Simulation summary

AgTaWO6 (Ima2) | r²SCAN | density: 6.79 g/cm^3 | formation energy ΔE_cp relative to the most competing phases: 39 meV atom⁻¹ | cohesive energy (E_coh): 6.22 eV atom⁻¹
InAsTe3 (R3m) | r²SCAN+rVV10 | density: 5.82 g/cm^3 | formation energy ΔE_cp relative to the most competing phases: 61 meV atom⁻¹ | cohesive energy (E_coh): 2.78 eV atom⁻¹
TlNdTe4 (P4/nbm) | HSE06+D3 | density: 7.42 g/cm^3 | formation energy ΔE_cp relative to the most competing phases: 26 meV atom⁻¹
Sc2TiRh5B2 (P4/mbm) | r²SCAN | density: 8.36 g/cm^3 | formation energy ΔE_cp relative to the most competing phases: -22 meV atom⁻¹ | cohesive energy (E_coh): 6.17 eV atom⁻¹ | Fermi-level density of states: 0.21 per eV per atom
Pb16O15Se (Cm) | r²SCAN+rVV10 | density: 9.31 g/cm^3 | formation energy ΔE_cp relative to the most competing phases: 48 meV atom⁻¹ | cohesive energy (E_coh): 4.16 eV atom⁻¹
tetragonal germanium disulfide (I-42d) | r²SCAN+rVV10 | density: 3.25 g/cm^3 | formation energy ΔE_cp relative to the most competing phases: -117 meV atom⁻¹ | cohesive energy (E_coh): 3.79 eV atom⁻¹; vs lab value: GeS2 (phase not stated): cohesive energy 3.63 eV per atom (heats of formation); GeS2 (β (low-temperature form)): density 2.99 g/cm³
MnTi16Sn3O40 (P1) | r²SCAN | density: 4.73 g/cm^3 | formation energy ΔE_cp relative to the most competing phases: 30 meV atom⁻¹ | cohesive energy (E_coh): 6.37 eV atom⁻¹
CaAgBi2 (P4/nmm) | r²SCAN+rVV10 | density: 8.77 g/cm^3 | formation energy ΔE_cp relative to the most competing phases: 43 meV atom⁻¹ | cohesive energy (E_coh): 3.05 eV atom⁻¹ | Fermi-level density of states: 0.42 per eV per atom
Sc2Zr3Ge4 (P21/c) | GGA-PBEsol | density: 6.30 g/cm^3 | formation energy ΔE_cp relative to the most competing phases: 21 meV atom⁻¹ | Fermi-level density of states: 0.64 per eV per atom
Mg7Tl5 (C2/m) | r²SCAN+rVV10 | density: 6.95 g/cm^3 | formation energy ΔE_cp relative to the most competing phases: 41 meV atom⁻¹ | cohesive energy (E_coh): 2.05 eV atom⁻¹ | Fermi-level density of states: 0.37 per eV per atom
thorium titanate (C2/c) | r²SCAN | density: 6.43 g/cm^3 | formation energy ΔE_cp relative to the most competing phases: 2 meV atom⁻¹ | cohesive energy (E_coh): 7.21 eV atom⁻¹; vs lab value: density 6.462 g/cm³ (α, synthetic, flux method, X-ray diffraction)
Ca3Pd2Zn3 (Cmcm) | r²SCAN | density: 5.08 g/cm^3 | formation energy ΔE_cp relative to the most competing phases: 21 meV atom⁻¹ | cohesive energy (E_coh): 2.89 eV atom⁻¹ | Fermi-level density of states: 0.47 per eV per atom
ZrTa2C (Cmmm) | r²SCAN | density: 11.87 g/cm^3 | formation energy ΔE_cp relative to the most competing phases: 67 meV atom⁻¹ | cohesive energy (E_coh): 7.78 eV atom⁻¹ | Fermi-level density of states: 0.55 per eV per atom
Sc6RuTe2 (Amm2), spin-paired calculation | r²SCAN | density: 5.21 g/cm^3 | cohesive energy (E_coh): 4.68 eV atom⁻¹ | Fermi-level density of states: 0.946 per eV per atom
HfZr2N4 (Pnma) | r²SCAN | density: 8.47 g/cm^3 | formation energy ΔE_cp relative to the most competing phases: 50 meV atom⁻¹ | cohesive energy (E_coh): 7.05 eV atom⁻¹
C40 CrSi2 (P6222) | r²SCAN | density: 5.17 g/cm^3 | cohesive energy (E_coh): 4.52 eV atom⁻¹; vs lab value: density 4980 kg/m³ (hexagonal)